First-principles data

Task: estimate the r2SCAN+rVV10 result for I-42d AgInS2(101) on P42/mnm TiO2(110).
Answer: work of separation 0.702 J/m², shortest distance across 2.22 Å and interface dipole 0.677 eV